{"compound": "molecularly adsorbed H(acac) on Mo(111)", "system": "Hacac: acetylacetone (enol)", "method": "optB88-vdW//rev-vdW-DF2", "remark": "the same calculation in rev-vdW-DF2 missed its lab check on binding energies", "Gibbs adsorption energy within the harmonic approximation at 200 °C and 10 Pa [eV]": -1.09, "Gibbs adsorption energy within the harmonic approximation at 300 °C and 10 Pa [eV]": -0.78, "Gibbs adsorption energy within the harmonic approximation at 400 °C and 10 Pa [eV]": -0.48}
{"compound": "cyclo-C(CH2)CHCHCHCH adsorbed on Ru(0001)", "method": "r²SCAN+rVV10//rev-vdW-DF2", "remark": "the same calculation in rev-vdW-DF2 missed its lab check on binding energies", "Gibbs adsorption energy within the harmonic approximation at 200 °C and 10 Pa [eV]": -2.87, "Gibbs adsorption energy within the harmonic approximation at 300 °C and 10 Pa [eV]": -2.58, "Gibbs adsorption energy within the harmonic approximation at 400 °C and 10 Pa [eV]": -2.29}